Computed values

1. the reaction WF6* + Al* → WF5* + AlF* on W(110): rev-vdW-DF2 (remark: the saddle is only one stage's, and another may be higher; DFT didn't follow the whole path) TS W···F distance (bond cleavage) 1.93 angstrom, F-Al bond length in the transition state (forming bond) 2.48 angstrom, magnitude of the imaginary frequency at the transition state in the rigid-slab approximation 46 1/cm, Bader charge on the adsorbate in the transition state (net) -0.09 e, ZPVE correction to the forward barrier height -0.01 eV